Calculated properties

| formula | space group | case | functional | remark | E_f [eV] |
|---|---|---|---|---|---|
| CdZn3O4 | P3m1 | neutral O vacancy (site 1 of 4), 32-atom cell, from the pure elements | LDA | doubtful: it includes the strain energy of another functional's geometry | 4.62 |
| wurtzite boron arsenide | - | neutral interstitial H atom (H_i), supercell size: 36 atoms, chemical potential limit: As-rich | MACE-MPA-0+D3(BJ) (machine-learned potential) | - | 1.03 |
| monoclinic ordered Sn0.125Si0.375Ge0.5 | Pm, No. 6 | neutral vacant Ge site (VGe) (next to 3 Ge and 1 Si), relative to the pure elements, supercell of 32 atoms | PBE | doubtful | 0.79 |
| W4S3Te5 | P3m1 | neutral Te vacancy (site 3 of 5), 48-atom cell, from the pure elements | rVV10 | - | 1.72 |